Calculated properties

| compound | space group | functional | remark | result |
|---|---|---|---|---|
| cubic Al8 As7 Sb1 | F-43m | HSE06 | - | theoretical electronic band gap E_g with SOC included 1.51 eV; crystallographic density D_x 3.78 g/cc; E_hull (compound itself excluded from the hull) 19 meV/atom |
| Ga8Al7BiAs8P8 | P1 | r2SCANh | - | theoretical electronic band gap E_g with SOC included 0.89 eV; crystallographic density D_x 4.23 g/cc; E_hull (compound itself excluded from the hull) 93 meV/atom |
| triclinic Ca7 Ge16 O40 Zn1 | P1 | HSE06 | - | theoretical electronic band gap E_g with SOC included 4.48 eV; crystallographic density D_x 4.94 g/cc; E_hull (compound itself excluded from the hull) 18 meV/atom |
| triclinic Ge1 Nb8 O48 Sb8 Ti7 | P1 | r2SCANh | - | theoretical electronic band gap E_g with SOC included 3.31 eV; crystallographic density D_x 5.50 g/cc; E_hull (compound itself excluded from the hull) 13 meV/atom |
| Zn8HfGe7Te8O48 | P312 | r2SCANh | - | theoretical electronic band gap E_g with SOC included 3.76 eV; crystallographic density D_x 6.39 g/cc; E_hull (compound itself excluded from the hull) 33 meV/atom |
| cubic Cl32 Mg3 Tl24 Zn1 | Pm-3m | HSEsol | - | theoretical electronic band gap E_g with SOC included 3.02 eV; crystallographic density D_x 5.21 g/cc; E_hull (compound itself excluded from the hull) 21 meV/atom |
| monoclinic O48 Sn8 Ti15 Zr1 | C2 | r2SCANh | - | theoretical electronic band gap E_g with SOC included 3.30 eV; crystallographic density D_x 5.42 g/cc; E_hull (compound itself excluded from the hull) 61 meV/atom |
| rhombohedral Ca8 In15 O32 Sb1 | R-3m | r2SCANh | - | theoretical electronic band gap E_g with SOC included 1.70 eV; crystallographic density D_x 5.56 g/cc; E_hull (compound itself excluded from the hull) 50 meV/atom |
| Ca7MgZr12O32 | Cm | HSE06 | - | theoretical electronic band gap E_g with SOC included 5.38 eV |
| monoclinic As1 Nb7 O28 Sn8 | Cm | r2SCANh | - | theoretical electronic band gap E_g with SOC included 2.57 eV; crystallographic density D_x 5.69 g/cc; E_hull (compound itself excluded from the hull) 167 meV/atom |
| triclinic Hg3 Mg8 Se12 Sr1 | P1 | HSEsol | - | theoretical electronic band gap E_g with SOC included 2.21 eV; crystallographic density D_x 4.62 g/cc; E_hull (compound itself excluded from the hull) 66 meV/atom |
| triclinic Ag16 Ga15 In1 S8 Se24 | P1 | HSE06 | - | theoretical electronic band gap E_g with SOC included 1.52 eV; crystallographic density D_x 5.35 g/cc; E_hull (compound itself excluded from the hull) 4 meV/atom |
| orthorhombic As1 Be36 C36 N71 | Fmm2 | HSE06 | - | theoretical electronic band gap E_g with SOC included 3.75 eV |
| monoclinic Al1 In7 O28 Si8 | C2 | r2SCANh | - | theoretical electronic band gap E_g with SOC included 4.68 eV; crystallographic density D_x 4.91 g/cc; E_hull (compound itself excluded from the hull) 14 meV/atom |
| tetragonal Mg16 O1 S7 Te8 | I-4 | HSEsol | - | theoretical electronic band gap E_g with SOC included 2.63 eV; crystallographic density D_x 3.29 g/cc; E_hull (compound itself excluded from the hull) 91 meV/atom |
| monoclinic Bi1 I16 O80 Pr15 | C2 | HSE06 | 4f levels left out | theoretical electronic band gap E_g with SOC included 3.18 eV |
| monoclinic Cd15 Hg16 O32 Sr1 | C2/m | r2SCANh | - | theoretical electronic band gap E_g with SOC included 1.90 eV; crystallographic density D_x 8.75 g/cc; E_hull (compound itself excluded from the hull) 3 meV/atom |
| orthorhombic Mo1 O36 W11 | Pmmm | HSE06 | - | theoretical electronic band gap E_g with SOC included 1.56 eV |
| Mg56Si7N48Te | F222 | HSE06 | - | theoretical electronic band gap E_g with SOC included 0.58 eV |
| tetragonal Ge1 Mg3 Se16 Zn12 | I-4m2 | r2SCANh | - | theoretical electronic band gap E_g with SOC included 1.29 eV; crystallographic density D_x 4.76 g/cc; E_hull (compound itself excluded from the hull) 49 meV/atom |
| monoclinic Be7 Cd24 O32 Sn1 | Cm | HSE06 | - | theoretical electronic band gap E_g with SOC included 0.53 eV; crystallographic density D_x 6.50 g/cc; E_hull (compound itself excluded from the hull) 89 meV/atom |
| Ag24SbP7Se32 | Cm | HSEsol | - | theoretical electronic band gap E_g with SOC included 1.27 eV; crystallographic density D_x 5.86 g/cc; E_hull (compound itself excluded from the hull) 1 meV/atom |
| monoclinic Ag16 Cd8 S32 Si7 Zr1 | Cm | r2SCANh | - | theoretical electronic band gap E_g with SOC included 2.22 eV; crystallographic density D_x 4.54 g/cc; E_hull (compound itself excluded from the hull) 12 meV/atom |
| Ba8GeW16O51(TeO3)7 | Cm | HSE06 | - | theoretical electronic band gap E_g with SOC included 3.95 eV |
| K8Ag8Bi7InCl40 | P-1 | HSEsol | - | theoretical electronic band gap E_g with SOC included 2.77 eV; crystallographic density D_x 3.53 g/cc; E_hull (compound itself excluded from the hull) 15 meV/atom |
| rhombohedral Al5 La9 S21 | R3 | HSE06 | - | theoretical electronic band gap E_g with SOC included 3.34 eV; crystallographic density D_x 4.18 g/cc; E_hull (compound itself excluded from the hull) -12 meV/atom |
| monoclinic Br1 Cu8 F31 Sr8 | Cm | r2SCAN+U | - | theoretical electronic band gap E_g with SOC included 2.65 eV |
| monoclinic Cu12 La1 Sc11 Se36 Sr12 | C2/m | HSE06 | - | theoretical electronic band gap E_g with SOC included 1.51 eV |
| rhombohedral Ba24 Bi15 O64 Sb1 | R3m | HSE06 | - | theoretical electronic band gap E_g with SOC included 2.99 eV |
| tetragonal Ag16 Be7 Cd1 Si8 Te32 | I-4 | HSEsol | - | theoretical electronic band gap E_g with SOC included 1.48 eV; crystallographic density D_x 5.86 g/cc; E_hull (compound itself excluded from the hull) 1 meV/atom |
| cubic As8 Ga1 In7 | F-43m | HSE06+D3 | - | theoretical electronic band gap E_g with SOC included 0.46 eV; crystallographic density D_x 5.74 g/cc; E_hull (compound itself excluded from the hull) 12 meV/atom |
| monoclinic GaAl7C32N16H32Br24 | C2 | HSE06 | - | theoretical electronic band gap E_g with SOC included 3.61 eV |